1. β-Si3N4(0001) with 6.0 NH2 and 6.0 NH per nm², gain peak (mostly the N-H stretch of hydrogen-bonded NH bonded to two Si) in the infrared difference spectrum (after less before, reacting groups only, field normal to the surface, 20 cm-1 line width) of the step Ru(chd)(CO)3 → Ru(chd)(CO)2* + CO (chd = 1,3-cyclohexadiene), 1.5 nm² cell: r2SCAN+rVV10 (remark: not checked against measurements; the product may have lower forms) infrared intensity gained (per cell, as that of one line of the same height) 9.4 km/mol
2. CH3CH2CHCH2 adsorbed on Rh(100): optB88-vdW//rev-vdW-DF2 (remark: the same calculation in rev-vdW-DF2 missed its lab check) adsorption energy (negative if bound) -1.52 eV, formation energy (against CH4(g) and H2(g)) 1.92 eV
3. amorphous GeSe network, reaction Ge-Ge + H2S → Ge-SH + H-Ge of one molecule with one Ge-Ge bond, chosen typical bond 2.6 Å, attacked Ge 3×Se + 1×Ge, leaving Ge 2×Se + 1×Ge at 94°, 103° to the bond: r2SCAN+rVV10 (remark: barely checked against measurements; a learned potential made the glass; probably about 0.2 eV too low, to judge by coupled cluster on molecules; the attacked bond doesn't fully break) transition-state energy (relative to the free gas and the empty glass) 1.88 eV
4. cleavage of the Si–Ge bond by aqueous HF2⁻ in the Si(OH)2F-GeH3 cluster model of SiGe, extra explicit waters: 3, etchant: 1 M, mechanism: associative: ωB97M-V/C-PCM//B3LYP-D4 (remark: this method missed its lab check) Gibbs energy of the reactant complex relative to the separated reactants (25 °C) 10.8 kJ/mol, Gibbs energy of the first transition state relative to the separated reactants (Si-F forms, 25 °C) 30.4 kJ/mol, Gibbs energy of the first intermediate relative to the separated reactants (adduct, 25 °C) 6.6 kJ/mol, Gibbs energy of the second transition state relative to the separated reactants (Si-Ge breaks, 25 °C) 36.5 kJ/mol, Gibbs energy of the second intermediate relative to the separated reactants (with the bond broken and a new group on the center, 25 °C) 9.0 kJ/mol, Gibbs energy of the third transition state relative to the separated reactants (3 H transfers, 25 °C) 17.0 kJ/mol
5. otherwise clean Si(001)-2×1, with its top layer of Ge, reaction SnH2* → SnH* + H* (decomposition of an adsorbed fragment; the group's H moves to a surface Ge atom that is bonded to its site) bridging neighbouring atoms of two dimers in one row (Ge and Ge), 2.36 nm² cell: r2SCAN+rVV10 (remark: not checked against measurements; the reference surface relaxed to a lower form) reaction energy -0.34 eV, reaction energy (to the product, at the best site found) -0.75 eV
6. amorphous oxide of In and Zn in the atomic ratio 1:3, In atom (bonded to 6 O; 2.50 Å from the defect) at interstitial H (charge +1; as a hydroxyl; nearest metals Zn at 2.3 Å, In at 2.5 Å, In at 2.5 Å, In at 2.7 Å and In at 2.8 Å): r2SCAN meta-GGA (remark: not checked against measurements; a learned potential made the glass; without the cell's charged background, about 0.2 eV higher per unit of positive charge; with the core hole its sign may differ) initial-state In 1s binding-energy shift (relative to its element's mean in the defect-free film) -0.40 eV, initial-state In 1s binding-energy shift (relative to the same atom without the defect) 0.30 eV
7. amorphous oxide of Ga and Zn in the atomic ratio 1:1, O atom (bonded to 3 Ga and 1 Zn at 1.92 to 2.10 Å), defect-free quenched configuration #3: LAK on r2SCAN geometries (remark: such values missed their lab check; a learned potential made the glass) quadrupole coupling C_Q of ¹⁷O -2.95 MHz
8. the gas-phase abstraction Sc(acac)3 + H → Sc(CH3C(O)CHC(CH2)O)(acac)2 + H2, acac: acetylacetonate: ωB97M-V//ωB97X-D3(BJ) Eckart tunneling factor at the highest transition state (100 °C) 4.7, Eckart tunneling factor at the highest transition state (200 °C) 2.5, Eckart tunneling factor at the highest transition state (300 °C) 1.9, Eckart tunneling factor at the highest transition state (400 °C) 1.6
9. reaction Ni(EtCp)2* → Ni(EtCp)* + (EtCp)* on Ni/Si-terminated NiSi(111) precovered with 2.6 H per nm², slab area 1.54 × 10⁻¹⁴ cm² per cell: RPBE//rev-vdW-DF2 (remark: DFT didn't follow the whole path; the clean surface's value is doubtful) energy of the transition state less that on the clean surface, both relative to the gas 0.76 eV
10. substitutional Al on the Ti site at the Σ5 (310)/[001] STGB of rock-salt TiN, solute on the Ti site 1.1 Å away from the interface plane, boundary area of 0.57 nm² per solute atom: r2SCAN meta-GGA (remark: not checked against measurements) segregation energy from a substitutional site in bulk TiN (negative if bound) 0.08 eV
11. Mg3CdTe4 (P-43m), Pt substituting for Cd (Pt_Cd), atomically ordered alloy: HSE06 hybrid DFT highest stable charge 1 e, lowest stable charge -2 e
12. hafnon (hafnium(IV) silicate), complex of Ti substituting for Hf and Al substituting for Si (Ti_Hf–Al_Si), q = +2, S = 3/2, approximately C1 symmetry: HSE06 hybrid DFT net spin on all the Al atoms -0.01 electrons, net spin on all the Hf atoms -0.04 electrons, net spin on all the O atoms 3.09 electrons, net spin on all the Si atoms -0.01 electrons, net spin on all the Ti atoms -0.04 electrons
13. BaSnO3 (barium metastannate) (Pm-3m), cubic perovskite, uniaxial tension along [100], lateral stresses relaxed: DFT (PBEsol) (remark: past the first instability in r2SCAN) true tensile stress (at 22.5% tensile strain) 19.7 GPa, true tensile stress (at 25% tensile strain) 19.6 GPa, true tensile stress (at 27.5% tensile strain) 19.3 GPa, true tensile stress (at 30% tensile strain) 18.9 GPa
14. the reaction SiI3OC(CH3)(CHC(CH3)(O))* → SiI2OC(CH3)(CHC(CH3)(O))* + I* on Co/Si-terminated CoSi2(110): harmonic transition-state theory on r2SCAN+rVV10//rev-vdW-DF2 (remark: the same calculation in rev-vdW-DF2 missed its lab check on barriers; a lower, chelated state may have been missed; the saddle has no imaginary mode on a rigid slab) log10 of the forward rate constant in s⁻¹ (200 °C) 8.4, log10 of the forward rate constant in s⁻¹ (300 °C) 9.1, log10 of the forward rate constant in s⁻¹ (400 °C) 9.7
15. C_O with added F near the a-SiO2/a-InGaZnO4 interface, in the amorphous InGaZnO4, 4.0 Å away from interface 1: HSE06 hybrid DFT (remark: one site in one model; shallow levels aren't counted; includes a wider rearrangement of the stack) stable charge across the gap of amorphous InGaZnO4 5 e
16. TS of the ligand exchange RhF6(g) + SiCl4(g) → RhClF5(g) + SiCl3F(g), quartet path, step 2 of 2: ωB97X-D3(BJ) Si-F distance (bond that the reaction forms) 1.60 Å, Si-F Mayer bond order (bond that the reaction forms) 1.02
17. amorphous ZrO2 on amorphous Al2O3, Zr atom (bonded to 6 O at 2.07 to 2.29 Å; 2.1 Å from the defect's centre; 4.8 Å into the amorphous ZrO2 from the other interface) at an O vacancy (charge 0; 5.5 Å into the amorphous ZrO2 from the interface) in a stack: r2SCAN ΔSCF on HSE06 geometries (remark: atoms' shifts narrowly missed their lab check; one small model of the interface) core-level Zr 3d binding-energy shift (relative to the same atom without the defect) -1.10 eV
18. hydroxylated wurtzite ZnO(0001), with 5.6 bridging OH per nm², recoil ejection of OH from the surface, COM kick to OH along the outward normal, 3 O-Zn bonds to slab, group's O at depth 0.96 Å from topmost atom, A_cell = 1.08 nm², T = 0 K: r2SCAN meta-GGA (remark: on a coarse k-mesh that may miss the band edges) theoretical band gap of the slab (before the kick) 1.56 eV
19. amorphous In-Ga oxide (In:Ga = 2:1), O atom (neighbours Ga at 1.84 Å (which has 3 O), In at 2.09 Å (5 O), In at 2.13 Å (6 O); 3.39 Å from the defect) at an O vacancy holding one H (charge -1; as H on metal; the missing O was bonded to 2 In and 2 Ga; nearest metals In at 1.9 Å, Ga at 1.9 Å, Ga at 2.1 Å, In at 2.6 Å and Ga at 3.5 Å): HSE06 ΔSCF on r2SCAN geometries (remark: not checked against measurements; a learned potential made the glass; metals trap two of the electrons, and in HSE06 such forms are almost never as stable as charge +1; without the cell's charged background, about 0.2 eV higher per unit of positive charge) core-level O 1s binding-energy shift (relative to its element's mean in the defect-free film) -0.05 eV
20. m-zirconium(IV) oxide, complex of Ti substituting for Zr and La substituting for Zr (Ti_Zr–La_Zr), charge 0, spin 1/2, about C1 symmetry, nucleus: Zr with 7 O at 2.02 to 2.36 Å, 2.18 Å from the atom with the most spin: r2SCAN on HSE06 geometries (remark: a lower, rearranged state exists) quadrupole coupling eQVzz/h of ⁹¹Zr -40.8 MHz, net spin on the atom (in its Voronoi cell) -0.015 electrons
21. CHCCHCHCO adsorbed on Ir(100): optB88-vdW//rev-vdW-DF2 (remark: the same calculation in rev-vdW-DF2 missed its lab check) formation energy (against CH4(g), H2O(g) and H2(g)) 4.19 eV
22. amorphous In-Zn oxide (In:Zn = 5:1), In atom (bonded to 5 O at 2.03 to 2.25 Å), defect-free, quenched sample 3: LAK on r2SCAN geometries (remark: such values missed their lab check, which had only other elements; a learned potential made the glass) quadrupole coupling C_Q of ¹¹⁵In 286 MHz
23. AlN(10-10) passivated with one NH2 group on every outermost Al and one H atom on every outermost N, band of the Al-N stretch of NH2 bonded to Al and Hf (mixed with the antisymmetric Al-N stretch of NH bonded to three Al; one mode per cell) at the reacting site after the step N-H* + HfCl4 → N-HfCl3* + HCl, computational cell 0.9 nm² in area: r2SCAN+rVV10 (remark: noisy force constants; the product may have lower forms) harmonic wavenumber 628 cm-1
24. bare (110) surface of NiAl, ordered monolayer of the phosphonic acid C12H24F3O3P (R-PO(OH)2 → RPO3H* + ½ H2, R = 12,12,12-trifluorododecyl), Γ = 4.33 molecules nm⁻², 1/cell: rev-vdW-DF2 (remark: this kind of calculation missed its lab check; such tilts were far too large) tilt of the tails from the surface normal 37 degrees
25. hydroxyl-covered (0001) face of alpha-Al2O3 bearing 15.3 bridged OH groups per square nanometre, intact adsorbed trimethyl(pyrrolidino)silane, surface coverage 0.73 nm⁻²: r2SCAN on r2SCAN+rVV10 geometries shift of the vacuum level by the adsorbate (relative to the adsorbate-free surface) -0.07 eV
26. Si(100)-(2×1) with 0.5 ML NH2 and 0.5 ML H (one of each on every dimer, NH2 all on one side of the row), band of the N-H stretch of NH bonded to Hf and Si (one mode per cell) at the reacting site after the step N-H* + Hf(NEtMe)4 → N-Hf(NEtMe)3* + HNEtMe, computational cell 1.2 nm² in area: DFT (PBEsol) (remark: the product may have lower forms) harmonic wavenumber 3395 cm-1
27. gaseous SiHBr2, name: dibromosilyl radical: binary-encounter-Bethe (BEB) theory on G0W0 levels//ωB97X-D3(BJ) (remark: not checked against measurements) total electron-impact ionization cross section at 10 eV 0.134 Å², total electron-impact ionization cross section at 12 eV 0.688 Å², total electron-impact ionization cross section at 15 eV 2.76 Å², total electron-impact ionization cross section at 20 eV 5.99 Å², total electron-impact ionization cross section at 30 eV 9.84 Å², total electron-impact ionization cross section at 50 eV 12.2 Å²
28. a bilayer of PtSSe (Se-Pt-S from the bottom) on PtS2 in AbC BaC stacking, sites lettered from the bottom, anions in capitals, strained to a common lattice: optB86b-vdW (remark: not checked against measurements) electrostatic potential step (vacuum above minus below) -600.5 mV, interlayer shear mode of rigid layers 17.7 cm-1, interlayer breathing mode of rigid layers 28.1 cm-1
29. amorphous In-Zn oxide (In:Zn = 1:2), Zn atom (bonded to 4 O and 1 H; to 4 O without the defect; 1.87 Å from the defect) at an O vacancy with one H 2.4 Å away (charge -1; as H on metal; the missing O was bonded to 2 In and 2 Zn; the metals nearest to the vacant site are In at 1.8 Å, Zn at 2.2 Å, In at 2.4 Å, Zn at 2.4 Å and Zn at 3.5 Å): LAK on r2SCAN geometries (remark: such values missed their lab check; a learned potential made the glass; it may ionize in a larger cell; metals trap two of the electrons, and in HSE06 such forms are almost never as stable as charge +1) quadrupole coupling C_Q of ⁶⁷Zn -18.2 MHz
30. (100) germanium with a 2×1 dimer reconstruction and every dimer atom singly H-terminated, etch step (*Ge)2(*GeH)Ge• + CF4(g) → (*Ge)2(*GeH)GeF + CF3(g) (the dangling bond taking F from CF4), simulation box with 1.28 nm² in-plane area: r2SCAN+rVV10 (remark: its k-points omit Γ, so the gap may be too wide) lowest unoccupied level of the slab (after the step, with any gaseous product gone, relative to vacuum) -3.83 eV
31. Ti3SiC2 (P63/mmc), Ir on Si's site: r2SCAN meta-GGA Bader charge of Ir -1.74 e, magnetic moment of Ir 0 μB, relaxation volume 7.0 Å³, shortest Ir-Si distance 2.70 Å, shortest Ir-Ti distance 2.77 Å
32. decomposition of SiHCl3* to SiHCl2* + Cl* over silicon-terminated tetragonal MoSi2(112) with preadsorbed bromine (6.5 atoms/nm²), slab area 1.24 × 10⁻¹⁴ cm² per cell: optB88-vdW//rev-vdW-DF2 (remark: the same calculation in rev-vdW-DF2 missed its lab check on clean surfaces' barriers; the surface itself rearranges; the layer rearranges into a higher form than its reference, and a lower one may exist; the layer has a lower arrangement that the search missed; the barrier may be too high, as the path starts above the reactants' lowest state; counts from the reactant's rearranged layer; the top may be too high, as its layer is in a higher form than the reactant's) reverse activation barrier from the separately adsorbed products 2.05 eV